- CoNiGe4 (R-3m): MACE-MPA-0 (machine-learned potential) shear modulus (Hill average) 40.85 GPa, Young's modulus (Hill average) 110.4 GPa, elastic constant C11 175.2 GPa, elastic constant C12 96.79 GPa, elastic constant C13 98.16 GPa, elastic constant C33 179.4 GPa
- ordered Ta0.5Nb0.5As0.5P0.5 (Cm), 1 + 1 superlattice: SevenNet-0 (machine-learned potential) shear modulus (Hill average) 62.83 GPa, Young's modulus (Hill average) 168.2 GPa, highest zone-centre vibration of the computed cell 333.2 cm⁻¹, Poisson's ratio (Hill average) 0.339, longitudinal speed of sound in a polycrystal 5.271 km/s, transverse speed of sound in a polycrystal 2.604 km/s
- Ni2PtSi (Pmm2): PET-OMat-S (machine-learned potential) shear modulus (Hill average) 35.94 GPa, Young's modulus (Hill average) 102.0 GPa, highest zone-centre vibration of the computed cell 307.2 cm⁻¹, Poisson's ratio (Hill average) 0.419, longitudinal speed of sound in a polycrystal 4.719 km/s, transverse speed of sound in a polycrystal 1.762 km/s
- Fe2CuPtNi4 (P2/m), 1 + 1 superlattice: SevenNet-0 (machine-learned potential) shear modulus (Hill average) 70.80 GPa, Young's modulus (Hill average) 190.3 GPa, Poisson's ratio (Hill average) 0.344, longitudinal speed of sound in a polycrystal 5.297 km/s, transverse speed of sound in a polycrystal 2.582 km/s, elastic Debye temperature 379.1 K
- ordered Zr0.5Ti0.5SiN2O (P1), 1 + 1 superlattice: SevenNet-l3i5 (machine-learned potential) shear modulus (Hill average) 39.36 GPa, Young's modulus (Hill average) 104.7 GPa, highest zone-centre vibration of the computed cell 1008 cm⁻¹, Poisson's ratio (Hill average) 0.329, longitudinal speed of sound in a polycrystal 7.006 km/s, transverse speed of sound in a polycrystal 3.535 km/s
- YBiO2Cl2 (P4mm), 1 + 1 superlattice: SevenNet-0 (machine-learned potential) shear modulus (Hill average) 28.64 GPa, Young's modulus (Hill average) 74.35 GPa, highest zone-centre vibration of the computed cell 473.3 cm⁻¹, Poisson's ratio (Hill average) 0.298, longitudinal speed of sound in a polycrystal 4.037 km/s, transverse speed of sound in a polycrystal 2.166 km/s
- AlGaP2 (P-4m2), 1 + 1 superlattice: DFT (PBEsol) shear modulus (Hill average) 47.66 GPa, Young's modulus (Hill average) 120.9 GPa, Poisson's ratio (Hill average) 0.268, Vickers hardness (empirical estimate) 7.196 GPa, longitudinal speed of sound in a polycrystal 6.857 km/s, transverse speed of sound in a polycrystal 3.859 km/s
- ordered Sr0.5Ca0.5H2 (P4/mmm), 1 + 1 superlattice: DFT (PBEsol) (remark: doubtful) shear modulus (Hill average) 28.39 GPa, Young's modulus (Hill average) 69.11 GPa, Poisson's ratio (Hill average) 0.217, longitudinal speed of sound in a polycrystal 5.587 km/s, transverse speed of sound in a polycrystal 3.358 km/s, elastic Debye temperature 453.7 K
- CoPtNi2Cu2 (P3m1), 1 + 1 superlattice: PET-OMat-S (machine-learned potential) shear modulus (Hill average) 77.74 GPa, Young's modulus (Hill average) 204.6 GPa, elastic constant C11 330.5 GPa, elastic constant C12 133.3 GPa, elastic constant C13 109.2 GPa, elastic constant C33 305.5 GPa
- Ir2Cu3Ni3 (P2/m), 1 + 1 superlattice: PET-OMat-S (machine-learned potential) shear modulus (Hill average) 89.94 GPa, Young's modulus (Hill average) 235.1 GPa, Poisson's ratio (Hill average) 0.307, longitudinal speed of sound in a polycrystal 5.062 km/s, transverse speed of sound in a polycrystal 2.671 km/s, elastic Debye temperature 384.4 K
- Fe4NiPtB6 (C2/m), 2 + 2 superlattice: MACE-MPA-0 (machine-learned potential) shear modulus (Hill average) 90.76 GPa, Young's modulus (Hill average) 242.6 GPa
- Nb6InPt (P-4m2), 2 + 2 superlattice: SevenNet-l3i5 (machine-learned potential) shear modulus (Hill average) 44.76 GPa, Young's modulus (Hill average) 123.7 GPa, Poisson's ratio (Hill average) 0.382, longitudinal speed of sound in a polycrystal 4.872 km/s, transverse speed of sound in a polycrystal 2.130 km/s, elastic Debye temperature 272.0 K
- Ta4CN2 (I-4m2): PET-OMat-S (machine-learned potential) shear modulus (Hill average) 185.8 GPa, Young's modulus (Hill average) 463.5 GPa, elastic constant C11 666.1 GPa, elastic constant C12 112.4 GPa, elastic constant C13 149.0 GPa, elastic constant C33 596.8 GPa
- FePdPt2 (P4/mmm): MACE-MPA-0 (machine-learned potential) shear modulus (Hill average) 92.42 GPa, Young's modulus (Hill average) 243.1 GPa, elastic constant C11 308.0 GPa, elastic constant C12 184.0 GPa, elastic constant C13 171.8 GPa, elastic constant C33 303.3 GPa
- ordered Ta0.5Nb0.5SF2 (P4/mmm), 1 + 1 superlattice: PET-MAD-S 1.6 (machine-learned potential) shear modulus (Hill average) 42.45 GPa, Young's modulus (Hill average) 112.6 GPa, elastic constant C11 254.1 GPa, elastic constant C12 26.34 GPa, elastic constant C13 18.16 GPa, elastic constant C33 343.5 GPa
- Ag2Cu2NiPdSn2 (Pm), 1 + 1 superlattice: PET-OMat-S (machine-learned potential) shear modulus (Hill average) 25.88 GPa, Young's modulus (Hill average) 71.88 GPa, highest zone-centre vibration of the computed cell 189.1 cm⁻¹, Poisson's ratio (Hill average) 0.389, longitudinal speed of sound in a polycrystal 3.842 km/s, transverse speed of sound in a polycrystal 1.640 km/s